[DFT (PBEsol)] MoSb2 in Pnnm: DOS near E_F (about ±0.4 eV) = 0.880 states/eV per atom
[PBE+rVV10L] Sn5Si3C4 in Pm: DOS near E_F (about ±0.4 eV) = 0.124 states/eV per atom
[DFT (PBE)] zeta phase FeZn13, strained +1.5% in shear between [100] and [010]: DOS near E_F (about ±0.4 eV) = 0.295 states/eV per atom
[DFT (PBE)] Ru2P in Pnma, +1% biaxial strain in the (001) plane: DOS near E_F (about ±0.4 eV) = 0.928 states/eV per atom
[DFT (r2SCAN)] cubic Ni2AlO4 in Fd-3m: DOS near E_F (about ±0.4 eV) = 0.425 states/eV per atom, electron spin polarization in an energy window around E_F = 91.63 %, max. atomic spin moment m_s = 1.340 μ_B
[r²SCAN+D3(BJ)] W2Hf2S7Se in Pm: DOS near E_F (about ±0.4 eV) = 0.472 states/eV per atom
[revPBE+D3(BJ)] trigonal AgSbOTe in P3m1, P = 6 GPa (remark: doubtful): DOS near E_F (about ±0.4 eV) = 0.407 states/eV per atom
[DFT-LDA] Mn3Co6Ga2Si in P-3m1: DOS near E_F (about ±0.4 eV) = 0.561 states/eV per atom, max. atomic spin moment m_s = 2.598 μ_B
[DFT (r2SCAN)] monoclinic Co3NiSi4 in P2_1 (remark: doubtful: the average over energy may be far from the value at the Fermi level itself, and can even change the other way): DOS near E_F (about ±0.4 eV) = 0.355 states/eV per atom
[DFT (PBEsol)] tetragonal Ca3Sn2Te7 in I4/mmm, P = 2 GPa: DOS near E_F (about ±0.4 eV) = 0.491 states/eV per atom
[GFN1-xTB (tight binding)] orthorhombic ScB5As6 in Amm2: DOS near E_F (about ±0.4 eV) = 0.422 states/eV per atom
[DFT-LDA] Ti3Nb3Al2C4 in P3m1, +2% uniaxial strain along [11-20]: DOS near E_F (about ±0.4 eV) = 0.328 states/eV per atom
[DFT (PBE)] ZrTi6N7 in R-3m, at 20 GPa: DOS near E_F (about ±0.4 eV) = 0.384 states/eV per atom
[LAK] hexagonal TaRuN2 in P-6: DOS near E_F (about ±0.4 eV) = 0.555 states/eV per atom
[DFT (PBEsol)] Sn2Si4C5Ge in Pm: DOS near E_F (about ±0.4 eV) = 0.094 states/eV per atom
[GFN1-xTB (tight binding)] monoclinic WTi2SnS8 in C2/m, uniaxially strained by +1% along [001]: DOS near E_F (about ±0.4 eV) = 0.585 states/eV per atom, E(ε) − E(0) = 0.296 meV per atom, tension-positive uniaxial stress = 0.718 GPa
[rev-vdW-DF2] monoclinic ZrTa2Nb3N6 in C2/m (remark: doubtful: the cell's symmetry or starting geometry may have kept it from a lower structure): DOS near E_F (about ±0.4 eV) = 0.428 states/eV per atom
[WC] cubic NiMn2S4 in Fd-3m: DOS near E_F (about ±0.4 eV) = 0.520 states/eV per atom, electron spin polarization in an energy window around E_F = -13.78 %, max. atomic spin moment m_s = 2.684 μ_B
[DFT (PBEsol)] monoclinic W3ReO12 in Cm, P = 5 GPa: DOS near E_F (about ±0.4 eV) = 0.116 states/eV per atom
[DFT-LDA] orthorhombic TaNb5P6 in Imm2, -2.4% (010) biaxial strain: DOS near E_F (about ±0.4 eV) = 0.243 states/eV per atom
[DFT-LDA] monoclinic Zr3CN2 in C2/m, C2/m atomic arrangement with 56% mixed pairs: DOS near E_F (about ±0.4 eV) = 0.281 states/eV per atom
[DFT-LDA] Ag2CuO3 in C2/c, +4.5% uniaxial strain along [100], other dimensions held: DOS near E_F (about ±0.4 eV) = 0.524 states/eV per atom
[DFT-LDA] tetragonal VO2 in I4/mmm: DOS near E_F (about ±0.4 eV) = 0.637 states/eV per atom, electron spin polarization in an energy window around E_F = 20.17 %, max. atomic spin moment m_s = 0.707 μ_B
[SCAN] monoclinic TiTaNb5N7 in Cm: DOS near E_F (about ±0.4 eV) = 0.395 states/eV per atom
[DFT (PBEsol)] Hf3Al3C5 in P63/mmc, -2% biaxial strain in the (0001) plane: DOS near E_F (about ±0.4 eV) = 0.081 states/eV per atom, E(ε) − E(0) = 15.92 meV per atom, direction-averaged in-plane stress σ_ip (positive for tension) = -11.25 GPa
[rev-vdW-DF2] trigonal Pb2Sc2Se5 in P-3m1, P-3m1 atomic arrangement with 43% mixed pairs (remark: doubtful): DOS near E_F (about ±0.4 eV) = 0.201 states/eV per atom
[DFT (PBE)] rhombohedral Co4NiSi10 in R-3m, -3% (10-10) biaxial strain: DOS near E_F (about ±0.4 eV) = 0.283 states/eV per atom, E(ε) − E(0) = 22.84 meV per atom, direction-averaged in-plane stress σ_ip (positive for tension) = -9.780 GPa
[DFT (PBEsol)] Ni2PAs in Amm2, -1% biaxial strain in the (001) plane: DOS near E_F (about ±0.4 eV) = 0.531 states/eV per atom, E(ε) − E(0) = 1.879 meV per atom, direction-averaged in-plane stress σ_ip (positive for tension) = -2.215 GPa
[vdW-DF-cx] monoclinic Ta4WTiC6 in C2/m, +2.4% equibiaxial strain in (100), other strain components zero: DOS near E_F (about ±0.4 eV) = 0.346 states/eV per atom, E(ε) − E(0) = 28.83 meV per atom, direction-averaged in-plane stress σ_ip (positive for tension) = 16.95 GPa
[DFT (PBEsol)] cubic Cr4AlS8 in F-43m: DOS near E_F (about ±0.4 eV) = 0.485 states/eV per atom, electron spin polarization in an energy window around E_F = -24.90 %, max. atomic spin moment m_s = 0.262 μ_B
[vdW-DF-cx] monoclinic WVO4 in P2_1/c, ferromagnetic order: DOS near E_F (about ±0.4 eV) = 0.541 states/eV per atom, electron spin polarization in an energy window around E_F = 9.49 %, max. atomic spin moment m_s = 0.900 μ_B
[DFT-LDA] tetragonal YSiGeNbSe8 in I-4m2: DOS near E_F (about ±0.4 eV) = 0.151 states/eV per atom